Computed values

the reaction EtCpH* → (EtCp)* + H* on Co/Si-terminated CoSi2(110), EtCpH: 1-ethylcyclopentadiene / rev-vdW-DF2 (remark: this method missed its lab check) / transition-state energy relative to the adsorbed reactant: 0.78 eV / transition-state energy relative to the gas-phase reactant: -0.82 eV
reaction Ru(dmbd)(CO)3* → Ru(CO)3* + dmbd* on Ru(10-15), dmbd: 2,3-dimethylbutadiene / optB88-vdW//rev-vdW-DF2 (remark: the same calculation in rev-vdW-DF2 missed its lab check; the path may rise further; it probably has a faster way to split; only an estimate, as no saddle converged) / transition-state energy relative to the adsorbed reactant: 0.79 eV / transition-state energy relative to the gas-phase reactant: -3.06 eV
bond cleavage in C2H5* yielding C2H4* and H* on the Mo/N-terminated (001) facet of β-phase Mo2N / RPBE//rev-vdW-DF2 / transition-state energy relative to the adsorbed reactant: 0.57 eV
the reaction CCCHO* → CCCO* + H* on Cu(111) / RPBE//rev-vdW-DF2 / transition-state energy relative to the adsorbed reactant: 1.02 eV
CH3CC(ads) → CH2CC(ads) + H(ads) on the W(110) surface / optB88-vdW//rev-vdW-DF2 (remark: the same calculation in rev-vdW-DF2 missed its lab check) / transition-state energy relative to the adsorbed reactant: 0.80 eV
surface reaction cyclo[CH2CH2CHCHCH](ads) → CpH(ads) + H(ads) on Al3Ti(110) with Al termination / optB88-vdW//rev-vdW-DF2 (remark: the same calculation in rev-vdW-DF2 missed its lab check) / transition-state energy relative to the adsorbed reactant: 1.05 eV
the reaction SiCl2OCH(CH2N(CH3)2)(CH3)* → dmap* + SiCl2* on Si-terminated NiSi2(111), dmap: 1-dimethylamino-2-propoxide / RPBE//rev-vdW-DF2 / transition-state energy relative to the adsorbed reactant: 0.73 eV
SiBr2(ads) → SiBr(ads) + Br(ads) on the Mo(111) surface / RPBE//rev-vdW-DF2 (remark: a reactant or product has no intact minimum; further bonds break past the saddle) / transition-state energy relative to the adsorbed reactant: 0.06 eV / transition-state energy relative to the gas-phase reactant: -2.79 eV
reaction Sc(cyclo[CCHCHCHCH])* → Sc* + cyclo[CCHCHCHCH]* on Al/Sc-terminated Al3Sc(111) precovered with 10.3 N per nm², simulation cell of 1.16 nm² in the surface plane / r²SCAN+rVV10//rev-vdW-DF2 (remark: the same calculation in rev-vdW-DF2 missed its lab check on clean surfaces' barriers; the surface itself rearranges; the layer rearranges into a higher form than its reference, and a lower one may exist; the barrier may be far too high, as the path may not begin at the reactant's lowest pose; the saddle has no imaginary mode on a rigid slab; may include a further rebuilding of the surface) / transition-state energy relative to the adsorbed reactant: 1.19 eV
elementary step cyclo[C(CH2CH3)CH2CH2CH2CH]* ⟶ cyclo[C(CH2CH3)CH2CH2CHCH]* + H* on the Ru/Si-terminated (110) facet of RuSi in the CsCl structure / optB88-vdW//rev-vdW-DF2 (remark: the same calculation in rev-vdW-DF2 missed its lab check) / transition-state energy relative to the adsorbed reactant: 0.97 eV / transition-state energy relative to the gas-phase reactant: 0.06 eV
the reaction SiH2CH3* → SiHCH3* + H* on Ni-terminated δ-Ni2Si(100) (axes b < a < c) / RPBE//rev-vdW-DF2 (remark: the top lies below the separated reactants or products) / transition-state energy relative to the adsorbed reactant: 0.33 eV
SiF3I* dissociation into SiF2I* and F* on the Si-terminated C49-TiSi2(021) surface (a < c < b) / optB88-vdW//rev-vdW-DF2 (remark: the same calculation in rev-vdW-DF2 missed its lab check; the path may rise further; only an estimate, as no saddle converged) / transition-state energy relative to the adsorbed reactant: 0.30 eV / transition-state energy relative to the gas-phase reactant: -0.10 eV
N2H4(ads) → NH2NH(ads) + H(ads) on the Rh(111) surface / RPBE//rev-vdW-DF2 / transition-state energy relative to the adsorbed reactant: 0.88 eV / transition-state energy relative to the gas-phase reactant: 0.28 eV
the reaction NHN* → N2* + H* on Ir(111) / optB88-vdW//rev-vdW-DF2 (remark: the same calculation in rev-vdW-DF2 missed its lab check; the saddle is mainly another motion than the bond's breaking) / transition-state energy relative to the adsorbed reactant: 0.64 eV
the reaction CH3CHCH* → CH3CCH* + H* on Si-terminated MnP-type RhSi(011) (axes b < a < c) / RPBE//rev-vdW-DF2 / transition-state energy relative to the adsorbed reactant: 1.35 eV
CN_ad → C_ad + N_ad on Al/Ir-terminated IrAl(110) / optB88-vdW//rev-vdW-DF2 (remark: the same calculation in rev-vdW-DF2 missed its lab check) / transition-state energy relative to the adsorbed reactant: 2.52 eV
bond cleavage in SiF2N(CH3)2* yielding N(CH3)2* and SiF2* on a hexagonal MoSi2(10-11) surface terminated by Si atoms / optB88-vdW//rev-vdW-DF2 (remark: the same calculation in rev-vdW-DF2 missed its lab check) / transition-state energy relative to the adsorbed reactant: 0.67 eV
surface dissociation step C2H4(ad) → 2 CH2(ad) on RhAl(110), Al/Rh termination / r²SCAN+rVV10//rev-vdW-DF2 (remark: the same calculation in rev-vdW-DF2 missed its lab check) / transition-state energy relative to the adsorbed reactant: 1.95 eV / transition-state energy relative to the gas-phase reactant: 0.68 eV
cyclo[C(CH)CCHCHCH]* → cyclo[C(CH)CCCHCH]* + H* on Si-terminated IrSi(011) (b < a < c) / RPBE//rev-vdW-DF2 / transition-state energy relative to the adsorbed reactant: 1.36 eV
formation of O* and Si* from SiO* on a NiSi(111) slab whose termination exposes both Ni and Si atoms / r²SCAN+rVV10//rev-vdW-DF2 (remark: the same calculation in rev-vdW-DF2 missed its lab check) / transition-state energy relative to the adsorbed reactant: 1.44 eV / transition-state energy relative to the gas-phase reactant: -2.40 eV
SiI2N(CH3)2(ads) → SiIN(CH3)2(ads) + I(ads) on Si-terminated TaSi2(10-12) / r²SCAN+rVV10//rev-vdW-DF2 (remark: the same calculation in rev-vdW-DF2 missed its lab check) / transition-state energy relative to the adsorbed reactant: 0.44 eV
the reaction Si(CH3)(CHCH2)* → SiCH3* + CH2CH* on Al-terminated θ-CuAl2(001) / rev-vdW-DF2 (remark: this method missed its lab check) / transition-state energy relative to the adsorbed reactant: 0.87 eV
reaction cyclo[CH(Si)CHCHCHCH]* → (Cp)* + Si* on Si-terminated PtSi(011) (axes b < a < c) / RPBE//rev-vdW-DF2 / transition-state energy relative to the adsorbed reactant: 0.67 eV
the reaction Si3H8* → SiH3SiH2SiH2* + H* on Si-terminated Mo3Si(110) / optB88-vdW//rev-vdW-DF2 (remark: the same calculation in rev-vdW-DF2 missed its lab check; it probably has a faster way to split) / transition-state energy relative to the adsorbed reactant: 0.17 eV / transition-state energy relative to the gas-phase reactant: -1.79 eV
H-elimination step BHN(C(CH3)(NCH3))(CH3)(ad) → BN(C(CH3)(NCH3))(CH3)(ad) + H(ad) on Co(0001) / r²SCAN+rVV10//rev-vdW-DF2 (remark: the same calculation in rev-vdW-DF2 missed its lab check; the top lies below the separated reactants or products) / transition-state energy relative to the adsorbed reactant: -0.12 eV
the reaction (CH3)3CNH2* → (CH3)3CNH* + H* on Si-terminated Mo5Si3(110) / RPBE//rev-vdW-DF2 / transition-state energy relative to the adsorbed reactant: 0.99 eV / transition-state energy relative to the gas-phase reactant: 0.94 eV
reaction CH2N* → HCN* + H* on Si-terminated ZrSi2(021) (axes c < a < b) / optB88-vdW//rev-vdW-DF2 (remark: the same calculation in rev-vdW-DF2 missed its lab check) / transition-state energy relative to the adsorbed reactant: 1.18 eV
Al(CH3)F(ads) → Al(CH3)(ads) + F(ads) on Al-terminated RuAl(100) / RPBE//rev-vdW-DF2 / transition-state energy relative to the adsorbed reactant: 0.91 eV
the reaction Co(PF3)4* → Co(PF3)3* + PF3* on Al/Co-terminated CoAl(110) / optB88-vdW//rev-vdW-DF2 (remark: the same calculation in rev-vdW-DF2 missed its lab check) / transition-state energy relative to the adsorbed reactant: 0.30 eV
reaction cyclo[CH(Si)CHCHCHCH]* → (Cp)* + Si* on Si-terminated TiSi(210) (axes b < c < a) / RPBE//rev-vdW-DF2 (remark: the saddle has no imaginary mode on a rigid slab; the saddle is mainly another motion than the bond's breaking) / transition-state energy relative to the adsorbed reactant: 0.50 eV